Simulation summary

We ran r2SCAN+rVV10 on a two-dimensional (2D) nanosheet of h-BN [P6$_3$/mmc] (3 monolayers) and found that its mean nearest-neighbor separation is 1.445 angstrom, its thickness excluding van der Waals radii is 6.565 angstrom and its average spacing between adjacent layers is 3.281 angstrom.
When Sn$_6$AsTe$_3$S$_2$ [C2/m] is calculated with HSE06 (remark: doubtful: it includes the strain energy of another functional's geometry), the formation energy from the elements is -0.2 eV/atom.
When In2GaAs3 [P21] is calculated with HSE06, the theoretical widest gap in the density of states around E$_F$ is 0.600 eV and the theoretical E$_{LUMO}$ − E$_{HOMO}$ is 0.600 eV.
We ran r2SCAN+SOC on the Pb$_{Ag}$ defect (4-fold site) in YAg$_6$Al$_4$ [P$\bar{6}$m2] (1/18 substitution) and found that its density of electronic states g(E) within roughly 0.4 eV on either side of the Fermi level is 0.268 states/eV per atom.
We ran PET-OMat-S+D3(BJ) (machine-learned potential) on a two-dimensional (2D) nanosheet of W$_4$MoS$_7$Se$_3$ [Cm] (1-layer-thick film) and found that its formation energy from the elements is -0.7 eV/atom.
When Ir8Ni3 [C2/m] is calculated with optB88-vdW, the theoretical bandgap energy is 0.0 eV.
When Fe$_4$Pt$_3$Pd$_2$(001) surface [C2/m] (23.0 Å thick film) is calculated with r2SCAN, the work function is 4.8 eV.
When the V$_{Ti}$[0] defect (8-fold site) in Ti$_2$Ni$_2$Cu$_2$InAl [P$\bar{4}$m2] (32-atom simulation cell, with respect to the elemental phases) is calculated with HSE06 (remark: doubtful: it includes the strain energy of another functional's geometry), the ΔE$_f$ is 2.0 eV.
When a neutral Mo-on-Pd antisite (next to 2 Mg, 2 Mo and 8 Pd) in MgMoPd6 [P4/mmm] (32-atom cell, from the pure elements) is calculated with r2SCAN+SOC (remark: doubtful: it includes the strain energy of another functional's geometry), the ΔE$_f$ is 0.9 eV.
When RuIrPd(11$\bar{2}$0) surface [P3m1] (6.8 Å thick film) is calculated with r2SCAN+SOC, the work function is 4.6 eV.
When β-TaNO(100) surface (14.7 Å thick film) is calculated with PBEsol, the surface energy per unit area is 1.4 J m⁻².
When BaSrTe$_2$(110) surface [P4/mmm] (13.6 Å thick film) is calculated with PBEsol, the ionisation energy is 4.4 eV.